{"compound": "otherwise clean Si(001)-2×1 at ε∥ = −3.0%", "system": "reaction SiH2* → SiH* + H* (decomposition of an adsorbed fragment; the group's H moves to a surface Si atom that is bonded to its site) bridging neighbouring atoms of two dimers in one row (Si and Si), 2.22 nm² cell", "method": "transition-state theory on rev-vdW-DF2//r2SCAN+rVV10", "remark": "r2SCAN+rVV10 missed its lab check on barriers; a spin crossing wasn't calculated; a state with two lone dangling bonds may have a lower, spin-polarized form", "log10[k(400 °C)/s⁻¹]": 7.8, "log10[k(600 °C)/s⁻¹]": 9.0, "log10[k(800 °C)/s⁻¹]": 9.7, "log10[k(1000 °C)/s⁻¹]": 10.3}
{"compound": "tetragonal TiAlN2", "space_group": "I41/amd", "system": "gold at the nitrogen position, an ordered alloy", "method": "RPBE on r2SCAN geometries", "remark": "not checked against measurements", "Au impurity formation energy, referenced to bulk Au and N2 [eV]": 8.77}
{"compound": "D022 NbPd3", "space_group": "I4/mmm", "system": "averaged over orientations, single crystal with fully diffuse surfaces", "method": "PBEsol + a Boltzmann size-effect model", "remark": "not checked against measurements; its bulk resistivity comes from a calculation that missed its lab check", "film resistivity ρ at t = 5 nm, T = 295 K [μΩ cm]": 27.0, "film resistivity ρ at t = 10 nm, T = 295 K [μΩ cm]": 20.3, "film resistivity ρ at t = 20 nm, T = 295 K [μΩ cm]": 16.6, "film resistivity ρ at t = 50 nm, T = 295 K [μΩ cm]": 14.4}
{"compound": "Cu(110) slab, initially bare, with Cl surface coverage of 11.2 atoms per square nanometre", "system": "0.72 nm² cell", "method": "RPBE//r2SCAN+rVV10", "remark": "a rebuilt layer, which a real surface needn't reach; r2SCAN+rVV10 missed its lab check on level shifts", "WF [eV]": 5.78, "work function change relative to the unmodified surface [eV]": 1.48}
{"compound": "reactant complex of the gas-phase reaction HfCpCl3 + SiH3OH → Hf(OSiH3)CpCl2 + HCl", "system": "singlet; second reactant: a molecular model of a lone silanol, in its smallest model; surface modeled: silica", "method": "ωB97X-D3(BJ)", "H-Cl internuclear distance for the bond formed in going from reactants to products [angstrom]": 2.35, "Mayer bond order of the H–Cl bond formed in the reaction": 0.06}
{"compound": "SiGe (space group F-43m) doped with 8.7×10²⁰ cm⁻³ In occupying 3.7% of the Ge sublattice", "system": "ordered alloy, periodic array of neutral dopants, at the undoped r2SCAN lattice, no spin-orbit coupling", "method": "LAK on r2SCAN geometries", "remark": "not checked against measurements", "doping-induced shift of the lowest sublevel of the split valence band edge [eV]": -0.579, "share of the valence-band-edge spectral weight in the lowest split level [%]": 17, "doping shift ΔE_v of the second-lowest-energy component of the split VB edge [eV]": 0.239, "share of the valence-band-edge spectral weight in the second-lowest split level [%]": 81}
{"compound": "the reactant complex of the gas-phase ligand exchange TaI5 + SiH3N(CH3)2 → Ta(N(CH3)2)I4 + SiH3I", "system": "singlet", "method": "ωB97M-V//ωB97X-D3(BJ)", "remark": "not checked against measurements", "enthalpy relative to the separated reactants at 298 K [kJ/mol]": -57.3}
{"compound": "alpha-Al2O3", "space_group": "R-3c", "system": "N migration by the vacancy mechanism, path: the lowest for long-range travel, on O's site, paired with a vacancy of O, charge +1", "method": "r²SCAN", "remark": "a rival form or path lies close; not checked against measurements", "migration volume ΔV_m = ∂E_m/∂P [Å^3]": 6.1, "strain derivative of the migration barrier for biaxial strain in the (001) plane (tensile positive) [meV/%]": -263, "lowest (signed) strain coefficient of the migration energy among orientations, under uniaxial tension along [100] [meV/%]": -116, "largest (most positive) strain coefficient of the migration energy among orientations, under uniaxial tension along [100] [meV/%]": -49}
{"compound": "Si-doped Σ13 (510)[001] symmetric tilt grain boundary in bcc Mo", "system": "substituting for Mo 1.3 Å from the boundary plane, one solute atom per 0.76 nm²", "method": "r²SCAN", "remark": "this method missed its lab check", "ΔE_seg (bulk Mo substitutional reference, negative = exothermic segregation) [eV]": -1.05}
{"compound": "amorphous phase of In-Ga-Zn-O with 2:1:1 cation stoichiometry", "system": "O atom (bonded to 2 In and 1 Zn at 1.90 to 2.06 Å), defect-free, quenched sample 1", "method": "r2SCAN with semicore states", "remark": "such values missed their lab check; a learned potential made the glass", "¹⁷O quadrupole coupling constant (C_Q) [MHz]": 4.76}
{"compound": "TiN(111), with a full layer of O in the places of the next N, and H on one O in three versus amorphous SiO2 with 4.1 OH per nm²", "system": "initial uptake of HfCl4 after the inhibitor butylphosphonic acid (100 Pa; a full layer wherever it stays), precursor at 10 Pa", "method": "transition-state theory on r2SCAN+rVV10 (no better than guessing on published processes)", "remark": "this method missed its lab check on sticking probabilities; first steps on ideal surfaces, not a film's selectivity; one patch of a glass that a learned potential made; the slab has a lower form; this approach missed its lab check on selectivity; uptake on SiO2 may be too high; uptake on oxidised TiN is rough", "log10(rate on oxidised TiN / rate on SiO2) at 150 °C": 0.0, "log10(rate on oxidised TiN / rate on SiO2) at 250 °C": 0.0, "log10(rate on oxidised TiN / rate on SiO2) at 350 °C": 0.0}
{"compound": "cubic zirconium nitride (ZrN)", "space_group": "Fm-3m", "system": "unsupported nanowire of diameter 0.78 nm with its axis along [100], made, 18 atoms per repeat, as Zr9N9", "method": "RPBE on rescaled r2SCAN geometries", "Fermi-level DOS per atom [states/(eV atom)]": 0.549}
{"compound": "hexagonal gallium nitride", "system": "gallium monovacancy next to magnesium at the gallium position, charge -1, spin 3/2, about C1 symmetry, nucleus: Ga with 4 N at 1.89 to 1.96 Å, 1.89 Å from the atom with the most spin", "method": "HSE", "remark": "the isotropic part lacks core polarization", "⁶⁹Ga isotropic hyperfine coupling [MHz]": -36.7, "Ga-69 dipolar hyperfine constant A_dip (A∥ = A_iso + 2A_dip) [MHz]": 0.75}
{"compound": "one As-for-Si substitution 4.5 Å deep in CoSi2(111) with Si termination", "method": "BEEF-vdW on rescaled rev-vdW-DF2 geometries", "remark": "the same calculation in rev-vdW-DF2 missed its lab check on pure metals; the thin clean slab is slightly more stable with its upper planes slid", "E_form(As_Si) with respect to AsH3(g) − 3/2 H2(g) and solid Si [eV]": 0.12, "ΔE_seg (this site minus the equivalent site at 6.1 Å depth) [eV]": 0.01}
{"compound": "cubic boron arsenide", "space_group": "F-43m", "system": "chromium at the boron position, charge +1, 2 unpaired electrons", "method": "HSE06 (partly with r2SCAN force constants) + T-matrix", "remark": "not checked against measurements; leaves out scattering by the defect's spin or reorientation; from a small supercell, whose images affect the defect strongly", "phonon frequency at the scattering resonance [THz]": 2.7}
{"compound": "AlMe3 adsorbed on hydroxylated rutile SnO2(110), with 4.7 terminal OH and 4.7 bridging OH per nm²", "system": "coverage 0.78 per nm², intact", "method": "RPBE-D3//r2SCAN+rVV10", "remark": "not checked against measurements; depends on the slab's thickness; counts from the monomer, though the vapour can be largely dimers; at best metastable, as a reacted form is lower in r2SCAN+rVV10", "E_ads (negative for stable adsorption) [eV]": -0.99}
{"compound": "Ge:C (Fd-3m, [C] = 8.1×10²⁰ cm⁻³, 1.85% of Ge sites)", "system": "periodic array of neutral dopants, at the undoped r2SCAN lattice, no spin-orbit coupling, conduction band edge taken at L", "method": "HSE06 on r2SCAN geometries", "remark": "not checked against measurements; the doped cell is a semimetal", "ΔE of the lowest split CBM level (doped minus undoped) [eV]": -0.207, "CB-edge spectral weight in the lowest split level [%]": 77, "ΔE of the second-lowest split CBM level (doped minus undoped) [eV]": 0.437, "spectral weight carried by the second-lowest level arising from the conduction-band-edge splitting [%]": 22}
{"compound": "6-layer MoSe2 with AbA BcB CaC AbA BcB CaC stacking", "system": "sites lettered from the bottom, anions in capitals", "method": "rev-vdW-DF2", "remark": "not checked against measurements", "VBM relative to the vacuum level above [eV]": -5.304, "CBM energy referenced to the top-surface vacuum level [eV]": -4.496}
{"compound": "gas-phase negative ion formation via e⁻ + SnBr3 → SnBr2 + Br⁻", "method": "ωB97M-V//ωB97X-D3(BJ)", "remark": "not checked against measurements", "thermochemical onset at 0 K [eV]": -1.85}
{"compound": "bare tungsten(110)", "system": "reaction [C2H6N]* + HfI4 → I* + [C2H6N]HfI3 at a full inhibitor layer of bis(dimethylamino)dimethylsilane (bound by SiMe2(NMe2)2 → SiC4H12N* + C2H6N*; 1.3 per nm²), 1.48 nm² cell, gas at 10 Pa", "method": "transition-state theory on rev-vdW-DF2//r2SCAN+rVV10", "remark": "not checked against measurements; an unconfirmed saddle; with estimated vibrations", "Arrhenius activation energy for reaction from the adsorbed state (250 °C) [eV]": 0.80, "log10 of the rate constant from the adsorbed state in s⁻¹ at 250 °C": 5.2, "log k_b (base 10, backward reaction, s⁻¹) at 250 °C": -2.4, "lg of the reactive collision probability at the surface at 250 °C": -8.8}
{"compound": "protonolysis reaction TaF5 + HN(CH3)2 → Ta(N(CH3)2)F4 + HF in the gas phase", "method": "transition-state theory with Eckart tunneling on ωB97M-V//ωB97X-D3(BJ)", "remark": "this method missed its lab check on rates; the pair may be trapped as a complex", "log10 of the per-collision reaction probability at 100 °C in the high-pressure limit": -10.1, "log10 of the per-collision reaction probability at 200 °C in the high-pressure limit": -8.9, "log10 of the per-collision reaction probability at 300 °C in the high-pressure limit": -8.0, "log10 of the per-collision reaction probability at 400 °C in the high-pressure limit": -7.4}
{"compound": "a-HfO2 (6.7 OH/nm²)", "system": "reaction O-[C4H12NSi]* + Hf(MeCp)2Me(OMe) → O-Hf(MeCp)2(OMe)* + [C4H12NSi]Me (Hf(MeCp)2Me(OMe) = methoxo(methyl)bis(methylcyclopentadienyl)hafnium) at a full inhibitor layer of bis(dimethylamino)dimethylsilane (bound by SiMe2(NMe2)2 + H* → SiC4H12N* + C2H7N; 1.7 per nm²), less one molecule per cell,, 1.19 nm² cell, gas at 10 Pa", "method": "transition-state theory on ωB97M-V//r2SCAN+rVV10", "remark": "not checked against measurements; an unconfirmed saddle; one patch of a glass that a learned potential made; other bonds change too; with estimated vibrations", "base-10 logarithm of the per-site net rate in s⁻¹ at 150 °C, assuming no competing reactions": -25.5, "base-10 logarithm of the per-site net rate in s⁻¹ at 250 °C, assuming no competing reactions": -19.6, "base-10 logarithm of the per-site net rate in s⁻¹ at 350 °C, assuming no competing reactions": -17.2}
{"compound": "gas-phase reaction Ta(CH3O)5 → Ta(CH3O)3(HCHO) + CH3OH", "method": "ωB97M(2)//PBE0-D3(BJ)", "remark": "the same calculation in ωB97M-V missed its lab check on main-group barriers", "ΔH‡(298 K), single step [kJ/mol]": 186.6}
{"compound": "hexagonal La2O3", "space_group": "P-3m1", "system": "vacancy of O, charge -1, spin 1/2, on the O site with 6 La at a mean 2.73 Å, about C3v symmetry, nucleus: O with 4 La at 2.31 to 2.40 Å, 2.37 Å from the atom with the most spin, mean of 3 alike", "method": "PBEsol on HSE06 geometries", "remark": "this charge is never the stable one; the defect's images may have set the spin's place", "¹⁷O hyperfine coupling (A_xx + A_yy + A_zz)/3 [MHz]": 0.33, "¹⁷O axial hyperfine parameter b with A∥ = a + 2b [MHz]": -2.32, "oxygen-17 quadrupole coupling constant (QCC) [MHz]": 0.85, "integrated spin magnetization in the atom's Voronoi volume [electrons]": 0.052}
{"compound": "the gas-phase reaction [ZnCl(OH)]2 → 2 ZnCl(OH)", "method": "a collision-limit estimate on CCSD(T)//PBE0-D3(BJ)", "remark": "not checked against measurements", "log10 of the upper-bound first-order rate constant (s⁻¹) in the high-pressure limit at 200 °C": -2.5, "log10 of the upper-bound first-order rate constant (s⁻¹) in the high-pressure limit at 300 °C": 1.1, "log10 of the upper-bound first-order rate constant (s⁻¹) in the high-pressure limit at 400 °C": 3.7}
{"compound": "formation of Mo(NH)* and HCl* from Mo(NH)Cl* and H* on the (001) facet of β-Mo2N terminated by both molybdenum and nitrogen", "method": "rev-vdW-DF2", "remark": "this method missed its lab check; the program warned about an electronic state; probably too high; only an estimate, as no saddle converged", "E_a relative to separately adsorbed reactants [eV]": 3.05}
{"compound": "CHF3 adsorbed on a β-Si3N4(0001) surface terminated with 6.0 NH2 nm⁻² and 6.0 NH nm⁻²", "system": "coverage 0.67 per nm², intact", "method": "HSE06-D3//r2SCAN+rVV10", "remark": "not checked against measurements", "E_ads (negative for stable adsorption) [eV]": -0.39}
{"compound": "Al2O3/InAs(001) stack (In-terminated substrate)", "system": "Al atom (bonded to 4 O at 1.69 to 1.85 Å; 1.8 Å into the amorphous Al2O3 from the interface) in a stack", "method": "PBEsol ΔSCF on HSE06 geometries", "remark": "atoms' shifts narrowly missed their lab check; one small model of the interface; the frozen core made Al's shifts 12% off in test molecules", "Al 2p binding energy shift relative to the average inside the amorphous Al2O3 [eV]": -0.20, "initial-state contribution to the Al 2p core-level shift relative to the mean line inside the amorphous Al2O3 [eV]": -0.02, "electronic relaxation contribution to the Al 2p BE shift from the average over interior aluminum atoms of the amorphous Al2O3 [eV]": -0.18}
{"compound": "substitutional N at the O site in amorphous InGaZnO4", "system": "at an O site originally bonded to Ga at 1.84 Å, Zn at 1.96 Å, In at 2.19 Å", "method": "r²SCAN", "remark": "a learned potential made the glass; not checked against measurements, and a related check on crystals missed; the RPA puts such levels lower in energy; one site in one model; includes a lasting rearrangement of the glass", "charge-state transition level (+1/-1) under the CBM [eV]": 0.59}
{"compound": "aqueous [Au(C3H4N2)(OH)]", "system": "linear, singlet, ligand bound by 1 ring N, protonated at ring N; ligand, in any protonation state: imidazole", "method": "ωB97M-V/SMD//B3LYP-D4 with 12 explicit outer waters", "combined IAO charge of all outer-sphere H2O molecules [e]": -0.13}
{"compound": "H-terminated 4H-SiC(0001) (one H per surface Si atom)", "system": "band of the Hf-Cl stretch of Cl bonded to Hf (mixed with the motion of the slab's own bonds; 2 modes per cell) at the reacting site after the step Si-H* + HfCl4 → Si-HfCl3* + HCl, 1.0 nm² cell", "method": "GGA-PBEsol", "remark": "the product may have lower forms; less sure, as it couples to atoms that were held", "intensity-weighted ⟨ν̃_harm⟩ [cm⁻¹]": 368}
{"compound": "bare Co(0001)", "system": "reaction Ru(tmm)(CO)3 → C7H5O3Ru* + H* (by C-H scission; Ru(tmm)(CO)3 = tricarbonyl(trimethylenemethane)ruthenium) at a full inhibitor layer of (dimethylamino)trimethylsilane (bound by SiMe3(NMe2) → SiC5H14N* + ½ H2; 2.0 per nm²), less one molecule per cell,, 1.47 nm² cell, gas at 10 Pa", "method": "transition-state theory on r2SCAN+rVV10", "remark": "not checked against measurements; an unconfirmed saddle; no path to this product was searched; with estimated vibrations", "log k_b (base 10, backward reaction, s⁻¹) at 250 °C": 8.7}